Simulation summary

TASK gives a near-interface O vacancy with added NH, for a-La2O3 on a-SiO2 (in the amorphous La2O3, 0.5 Å away from interface 1) (remark: one site in one model; the passivant doesn't stay bonded at the defect; includes a wider rearrangement of the stack; its depth differs with its charge; the same calculation in HSE06 missed its lab check) a transition level above valence band of amorphous La2O3 (0/-2) of 3.59 eV.